Calculated properties

compound	space group	case	functional	remark	result	experiment
orthorhombic MgZrZnIn	Pmmm, #47	(100) slab, MgZr termination above ZnIn and, on the other side, ZnIn termination above MgZr	r2SCAN	-	mean surface excess energy per unit area 1.63 J m⁻²; azimuthally averaged mean surface stress (tensile > 0) 0.1 N/m	-
chalcopyrite AgInS2	I-42d	In vacancy	r2SCAN with HSE06 band edges	further charges may be stable	(1+/2+) thermodynamic transition level above the valence band edge 0.22 eV; (1+/2+) thermodynamic transition level below the conduction band edge 1.25 eV; (0/1+) thermodynamic transition level above the valence band edge 0.43 eV; donor ionization energy (0/1+) 1.04 eV; acceptor ionization energy (1-/0) 0.75 eV; (1-/0) thermodynamic transition level below the conduction band edge 0.72 eV	-
Heusler Co₂ZrSn	Fm3̄m, #225	(110) slab, Co₂ZrSn termination above Co₂ZrSn	r2SCAN	-	local magnetic moment of the topmost Co atoms 1.40 μB	-
orthorhombic NbIrS₄	Pmn2₁, #31	-	r2SCAN+rVV10	-	volume 19.3 Å³ per atom	-
zinc-blende cadmium oxide	-	(111) slab, O termination above Cd and, on the other side, Cd termination above O	r2SCAN	-	mean surface excess energy per unit area 1.35 J m⁻²; azimuthally averaged mean surface stress (tensile > 0) -1.9 N/m	CdO (Fm-3m): mean surface energy 0.5 J/m² (rough surface enthalpy from heat of dissolution of powder, heat of solution calorimetry)
Si2N2O	Cmc21	Al on Si's site next to a vacancy of N	PBE0	Al_Si–v_N(+2) can rearrange into a lower defect; Al_Si–v_N can rearrange into a lower defect; v_N(+3) can rearrange into a lower defect; v_N can rearrange into a lower defect	complex binding energy (Al_Si¹⁻ + v_N³⁺ -> (Al_Si–v_N)²⁺, positive if bound) 2.83 eV	-
tetragonal ordered BeSe₀.₅S₀.₅	I4̄2d, #122	(103) slab, a half layer of Be termination above Se, from the bulk band edges	r2SCAN	-	electron affinity χ 3.19 eV	-
orthorhombic Na₃AlP₂	Ibam, #72	(121) slab, Na termination above Na and NaAl, from the bulk band edges	r2SCAN	-	electron affinity χ 1.45 eV	-
Rb2Ni(SeO4)2·6H2O	P21/c	(100) surface, ending in O over O and RbH3	r2SCAN+U	-	energy of occupied surface states above the valence band maximum 0.20 eV; average surface stress (fxx + fyy)/2 (positive in tension) 0.3 N/m	-
orthorhombic BiTi₈O₇	Cmmm, #65	neutral v_O center, Wyckoff 4j, x = 0, y = 0.18, z = 0.5, oxygen-rich growth	r2SCAN	-	energy of formation 5.83 eV	-
Y2P4O13	C2221	(110) surface, ending in O (out of YPO2) over O, YPO (out of YPO2) and O, from the bulk band edges	HSE06	-	electron affinity χ 1.84 eV	-
hexagonal KMgP₃O₉	P6̄c2, #188	Kᵢ center	HSE06	further charges may be stable	(0/1+) thermodynamic transition level above the valence band edge 5.97 eV; donor ionization energy (0/1+) 1.05 eV	-